compound	symmetry	system	method	remark	result
Si dangling bond (backed by three O) with added H near the interface of SiO2 on Si(111)	-	4.8 Å into the a-SiO₂ from interface 2	HSE06 hybrid DFT	one site in one model; a lower structure may be missing; this method missed its lab check	passivation reaction energy (negative if exothermic) exchanging atoms with H2 molecules (Fermi level at mid-gap of Si) -2.00 eV
RuAl	#221	(201)-oriented surface, unreconstructed, vicinal to Al-ended (100), second lowest-energy edge termination in PBEsol at midway chemical potentials, whose least coordinated atom is Al with 8 neighbours, with 0.5 fewer Al atoms per period than the crystal and its terraces would have	RPBE on rescaled PBEsol geometries	not checked against measurements	surface energy (chemical potentials midway between the pure elements' limits) 1.8 J/m2
c-Si	-	H–vacancy defect pair (Hᵢ–V_{Si}), net spin moment: 0 μB for charge +1, 1 μB for charge 0	HSE06 hybrid DFT	such values missed their lab check	emission width at 0 K (electron capture at charge +1) 0.12 eV
reaction CCHCHC* + O* → CCHCC* + OH* on the Rh(211) surface	-	-	harmonic transition-state theory on RPBE//rev-vdW-DF2	the barrier may be too low, as DFT didn't follow the whole path	log10 of the forward rate constant in s⁻¹ (200 °C, per site at unit coverages) -2.6; log10 of the forward rate constant in s⁻¹ (300 °C, per site at unit coverages) 0.1; log10 of the forward rate constant in s⁻¹ (400 °C, per site at unit coverages) 2.1; log10 of the backward rate constant in s⁻¹ (300 °C, per site at unit coverages) 3.9
MnP-type NiSi	Pnma	vacancy of Si	r2SCAN meta-GGA	not checked against measurements	lowest principal value of the elastic dipole (positive if it expands the crystal) -9.1 eV; middle principal value of the elastic dipole (positive if it expands the crystal) -6.9 eV; highest principal value of the elastic dipole (positive if it expands the crystal) -0.9 eV
the gas-phase reaction Hf(NMe2)4(NMe3) → Hf(NMe2)4 + NMe3	-	-	PBE0-D3(BJ)	-	Hf-N distance to the leaving ligand in the reactant 2.636 Å; total Wiberg-Mayer bond order to the leaving ligand 0.19; relaxed force constant of the bond that breaks 33 N/m; Bader charge on the leaving ligand in the reactant 0.03 e; electronic dissociation energy to unrelaxed fragments 87 kJ/mol
one Sr atom on free-standing monolayer h-BN with a divacancy	-	-	HSE06+rVV10 on r2SCAN+rVV10 geometries	not checked against measurements; leaving the opening costs more	barrier to pass through the sheet from where it lands 3.72 eV
amorphous Ga-Zn oxide (Ga:Zn = 1:2)	-	H atom (neighbours Ga at 1.68 Å (which has 4 O), Zn at 1.71 Å (3 O); nearest O at 2.45 and 2.68 Å) at an O vacancy holding one H (charge +1; as H on metal; the missing O was bonded to 1 Ga and 3 Zn; nearest metals Ga at 1.8 Å, Zn at 1.9 Å, Zn at 2.4 Å, Zn at 3.0 Å and Zn at 3.2 Å)	r2SCAN meta-GGA	such values missed their lab check, which had only other elements; a learned potential made the glass	quadrupole coupling C_Q of ²H 0.075 MHz; field-gradient asymmetry η 0.26
one added water molecule (whole or as two hydroxyls) in amorphous In-Zn oxide (In:Zn = 5:1)	-	charge 0, as two hydroxyls, with O bonded to Zn at 2.00 Å, In at 2.27 Å, In at 2.28 Å, and O bonded to Zn at 2.10 Å, In at 2.20 Å, In at 2.22 Å	r2SCAN meta-GGA	a learned potential made the glass	highest harmonic wavenumber of the defect's atoms, with the host held 3463 cm-1; mean Bader charge of that O -1.29 e
gas-phase ion-pair formation e⁻ + SnMeI3 → SnMeI2⁺ + I⁻ + e⁻	-	-	B2GP-PLYP-D3(BJ)//ωB97X-D3(BJ)	not checked against measurements	thermochemical threshold energy at 0 K 6.87 eV
hydroxylated anatase TiO₂(001) (4.7 terminal OH per nm²) with adsorbed MoOCl₄	-	undissociated, 0.78 molecules/nm²	r2SCAN+rVV10	the real surface's reconstruction is left out	shortest bond from adsorbate Mo to surface O 2.35 Å; shortest hydrogen bond (O-H···Cl, from the surface's H to the acceptor) 2.53 Å; largest change in Mo-Cl bond length on adsorption 0.052 Å; largest change in Mo-O bond length on adsorption 0.003 Å
Hf-doped layered hexagonal Al₀.₇₅Sc₀.₂₅N with charge-compensating cation vacancies (Hf on 6.25%, vacancies on 2.08% of cation sites), layers held flat	-	zero stress, one Al₃₂Sc₁₂Hf₃N₄₈ special quasirandom structure (SQS)	r2SCAN meta-GGA	the same calculation in HSE06 missed its lab check	computed band gap (counting any defect levels) 2.1 eV
N occupying the oxygen site in a-InGaZnO₄	-	mean over 3 sites with 2 In + 1 Ga + 1 Zn around the replaced O	HSE06 hybrid DFT	a learned potential made the glass; not checked against measurements, and a related check on crystals missed	transition level above valence band (+1/-1) 1.59 eV
adsorbed CH₃CH₂CH₂CH₂ on Ir(211)	-	-	rev-vdW-DF2	this method missed its lab check	formation energy (against CH4(g) and H2(g)) 1.39 eV
hydroxylated monoclinic HfO2(-111), with 2.3 terminal OH and 2.3 bridging OH per nm²	-	O atom (bonded to C, and to Hf of the surface) of intact adsorbed butanal, coverage 0.76 per nm²	r2SCAN+rVV10	a bond of the surface opens	bond length O-C 1.37 Å; bond length O-Hf (to the surface) 2.02 Å; height above the adsorbate-free surface's top heavy atom 0.2 Å
amorphous In-Ga-Zn-O (In:Ga:Zn = 2:1:3)	-	O atom (bonded to 1 In, 2 Ga and 1 Zn; 2.85 Å from the defect) at an O vacancy holding one H (charge -1; as H on metal; the missing O was bonded to 2 In and 1 Zn; nearest metals Zn at 1.8 Å, In at 2.1 Å, In at 2.3 Å, In at 3.3 Å and In at 3.4 Å)	LAK on r2SCAN geometries	such values missed their lab check; a learned potential made the glass; metals trap two of the electrons, and in HSE06 such forms are almost never as stable as charge +1; includes a lasting rearrangement of the glass	quadrupole coupling C_Q of ¹⁷O 3.80 MHz
polar orthorhombic (Pca21) Hf₀.₅Zr₀.₅O₂ with Sc on 6.25% of the cation sites and compensating vacancies on 1.56% of the O sites	-	in-plane cell vectors of the polar phase's (111) plane scaled by 0% biaxial strain, own orientation of lowest energy, one special quasi-random Hf₁₅Zr₁₅Sc₂O₆₃ cell	r2SCAN+rVV10	-	volume per cation site 33.52 Å³; mean in-plane stress (positive if tensile) 0.2 GPa
insertion MoCl₄(g) + SiH₂(g) → Mo(SiH₂Cl)Cl₃(g)	-	-	ωB97X-D3(BJ)	-	Mo-Cl distance (reacting bond in the first reactant) 2.22 Å; Mo-Cl Mayer bond order (reacting bond in the first reactant) 1.12; Hirshfeld charge on the Mo in the first reactant 0.61 e
Ge-substituted Pca2₁ ZrO₂, 6.25% of cation sites	-	zero external stress, single Zr₃₀Ge₂O₆₄ SQS cell, concerted ferroelectric switching via tetragonal geometry	DFT (PBEsol)	not checked against measurements	switching barrier 20.8 meV per formula unit; energy of the reversed state relative to the start, with the dopants left in place 9.2 meV per formula unit; spontaneous polarization (half the charge switched along c) 45.3 μC/cm²
an adlayer of atomic I on Si-terminated CoSi2(111)	-	1.12 nm² cell	r2SCAN+rVV10//rev-vdW-DF2	not checked against measurements	mean formation energy per adsorbate (6.3 per nm², against I2(g)) -1.46 eV; mean formation energy per adsorbate (7.2 per nm², against I2(g)) -1.41 eV; mean formation energy per adsorbate (8.1 per nm², against I2(g)) -1.35 eV
clean GaAs(111)A-2×2	-	neutral In atom on Ga's site, 1.66 nm² cell	HSE06-D3(BJ)//r2SCAN+rVV10	r2SCAN+rVV10 missed its lab check	segregation energy from the fifth atomic layer to the top atomic layer (negative if favourable) -0.14 eV; segregation energy from the fifth atomic layer to the third atomic layer (negative if favourable) -0.09 eV
neutral Sr atom interacting with a neutral Mo atom in vacuum	-	most stable electronic state found, E = 0 for the dissociated atoms	scalar-relativistic LDA	not checked against measurements	interaction energy (2.4 Å apart) -0.385 eV; interaction energy (2.6 Å apart) -0.560 eV; interaction energy (2.8 Å apart) -0.747 eV; interaction energy (3 Å apart) -0.932 eV
diamond-cubic Ge	Fd-3m	vacancy of Ge, at the measured lattice, charge -2, spin 1, about C3v symmetry, nucleus: Ge with 4 Ge at 2.45 to 2.51 Å, 2.51 Å from the atom with the most spin, mean of 6 alike	r2SCAN on HSE06 geometries	the ground state is unsure; probably depends on the cell's size; sensitive to the k-mesh; rough, as it's sensitive to the k-mesh; the isotropic part lacks core polarization	isotropic ⁷³Ge hyperfine coupling a -7.65 MHz; axial ⁷³Ge hyperfine coupling b (A∥ = a + 2b) -1.44 MHz
amorphous In-Ga-Zn-O (In:Ga:Zn = 2:1:2)	-	O atom (bonded to 2 In and 2 Zn; 3.26 Å from the defect) at an O vacancy holding one H (charge -1; as H on metal; the missing O was bonded to 3 In; nearest metals In at 2.1 Å, In at 2.1 Å, In at 2.2 Å, Ga at 3.3 Å and In at 3.3 Å)	r2SCAN meta-GGA	such values missed their lab check; a learned potential made the glass; metals trap two of the electrons, and in HSE06 such forms are almost never as stable as charge +1	quadrupole coupling C_Q of ¹⁷O 3.41 MHz; field-gradient asymmetry η 0.25